{"formula": "(2×1)-reconstructed Si(100) carrying one F on every dimer atom", "case": "etch step (*Ge)2(*GeF)SiF + F(g) → (*Ge)(*GeF)SiF2 + *Ge• (F• breaking the Si-Ge back bond, from the Si side; Ge in place of three of the site's Si neighbours), 1.18 nm² cell", "xc": "r2SCAN+rVV10", "remark": "this method missed its lab check on barriers; no saddle was found; semilocal DFT tends to lower or remove radicals' barriers", "activation barrier (from the start of the path) [eV]": 0.00}
{"formula": "A-type lanthanum sesquioxide", "case": "Ti_La defect, charge +2, spin 1/2, about Cs symmetry, nucleus: La with 7 O at 2.33 to 2.76 Å, 2.76 Å from the atom with the most spin, mean of 2 alike", "xc": "PBEsol on HSE06 geometries", "remark": "the isotropic part lacks core polarization", "isotropic ¹³⁹La hyperfine coupling a [MHz]": -12.0, "axial ¹³⁹La hyperfine coupling b (A∥ = a + 2b) [MHz]": -1.46}
{"formula": "α-cristobalite SiO₂(101) at a hydroxyl coverage of 4.9 nm⁻² (one OH per silanol Si)", "case": "reaction La-O-H* + Zr(NMe2)4 → La-O-Zr(NMe2)3* + HNMe2 (next cycle's ligand exchange; following O-H* + LaCp3 → O-La(C5H5)2* + CpH and then O-La(C5H5)2* + H2O → O-La(C5H5)(OH)* + CpH and then O-La(C5H5)(OH)* + H2O → O-La(OH)2* + CpH; the grafted La is bonded to two O and two OH of the surface), 1.63 nm² cell", "xc": "RPBE//r2SCAN+rVV10", "remark": "r2SCAN+rVV10 missed its lab check on barriers; a barrierless path may exist; a lower path may exist; other bonds change too; the starting surface has a lower form", "activation barrier (from the adsorbed state) [eV]": 0.55}
{"formula": "(001)-oriented monoclinic HfO₂ on amorphous SiO₂", "case": "O vacancy (charge 0; 5.9 Å into the monoclinic HfO2 from the interface; nearest its centre are Hf at 2.0 Å, Hf at 2.0 Å and Hf at 2.1 Å) in a stack", "xc": "PBEsol on HSE06 geometries", "remark": "atoms' shifts narrowly missed their lab check; one small model of the interface", "initial-state O 1s binding-energy shift caused by the defect (mean over 3 atoms 2.9 Å from the defect's centre) [eV]": 0.02, "initial-state O 1s binding-energy shift caused by the defect (one atom 3.0 Å from the defect's centre) [eV]": -0.01, "initial-state O 1s binding-energy shift caused by the defect (one atom 3.4 Å from the defect's centre) [eV]": 0.01, "initial-state O 1s binding-energy shift caused by the defect (one atom 3.5 Å from the defect's centre) [eV]": -0.03, "initial-state Hf 4f binding-energy shift caused by the defect (one atom 3.6 Å from the defect's centre, the lower in value of 2 sorts there) [eV]": -0.01, "initial-state Hf 4f binding-energy shift caused by the defect (one atom 3.6 Å from the defect's centre, the higher in value of 2 sorts there) [eV]": 0.05}
{"formula": "HfO2", "sg": "Pca21", "case": "N on O's site, on the O site with 3 Hf neighbours at a mean 2.10 Å, net spin 1 μB at charge +2 and 0 μB at charge +1, in a metastable form at charge +2", "xc": "r2SCAN + one-dimensional multiphonon theory with HSE06 coupling", "remark": "from an extrapolated curve; other routes probably dominate; such values missed their lab check badly, and real capture can be far faster", "direct multiphonon capture cross-section at 300 K (hole capture at charge +1) [cm²]": 3.5e-19}
{"formula": "a-InGaZnO (In:Ga:Zn = 1:3:6)", "case": "O atom (bonded to 1 In, 1 Ga and 1 Zn at 1.81 to 2.11 Å), defect-free, quenched sample 6", "xc": "LAK on r2SCAN geometries", "remark": "such values missed their lab check; a learned potential made the glass", "quadrupole coupling C_Q of ¹⁷O [MHz]": 4.15}
{"formula": "5-atom Nb cluster on the bare MgO(100) surface", "case": "unreacted with the surface", "xc": "DFT-PBEsol", "remark": "the same calculation in r2SCAN+rVV10 missed its lab check; the flat form isn't level", "energy of the heaped or upright form less the flat-lying form [eV]": -1.07}
{"formula": "intermediate in the gas-phase ligand-exchange reaction ScCl₃ + Ga(CH₃)₃ → Sc(CH₃)Cl₂ + Ga(CH₃)₂Cl", "case": "singlet, with both the old and the new bonds", "xc": "PW6B95-D3(BJ)//ωB97X-D3(BJ)", "remark": "not checked against measurements", "enthalpy at 298 K relative to the separated reactants [kJ/mol]": -118.9}
{"formula": "(101̄0) facet of LaCl₃", "case": "reaction La* + en(g) → La(en)* (en = ethylenediamine) at a top La atom (originally bonded to 8 Cl), 1.96 nm² cell", "xc": "r2SCAN+rVV10", "remark": "not checked against measurements", "reaction energy of the ligand's uptake [eV]": -1.93}
{"formula": "zinc-blende carborundum", "case": "Li_C defect, charge +1, 2 unpaired electrons, Li relaxed off the site, like an interstitial beside a vacancy, no free-carrier scattering, 1e20 defects/cm³", "xc": "PBEsol (partly with r2SCAN force constants) + T-matrix and Boltzmann transport", "remark": "the same calculation in r2SCAN missed its lab check on dopants that give free carriers; leaves out scattering by the defect's spin or reorientation; may not be converged in the phonon mesh; from a small supercell, whose images affect the defect strongly; rough, as an atom is too loosely held to be harmonic; sensitive to a small gap between the defect's levels", "lattice thermal conductivity at 300 K (with only the defect's mass change) [W/(m K)]": 475}
{"formula": "bare Ta(110)", "case": "ordered monolayer of the amine C4H11N (R-NH2 → RNH2*, R = butyl), 5.21 molecules per nm², 2 per cell", "xc": "optB88-vdW on rev-vdW-DF2 geometries", "remark": "this kind of calculation missed its lab check; such changes were mostly too negative; noisy by about 0.05 eV", "change in work function on coating [eV]": -2.98}
{"formula": "the gas-phase ligand exchange Ta(CH3O)2(CH3)3 + Al(CH3)3 → Ta(CH3O)(CH3)4 + Al(CH3O)(CH3)2", "xc": "transition-state theory with Eckart tunneling on ωB97M-V//ωB97X-D3(BJ)", "remark": "not checked against measurements", "log10 of the reaction probability per collision (100 °C, high-pressure limit)": -7.7, "log10 of the reaction probability per collision (200 °C, high-pressure limit)": -6.8, "log10 of the reaction probability per collision (300 °C, high-pressure limit)": -6.5, "log10 of the reaction probability per collision (400 °C, high-pressure limit)": -6.2}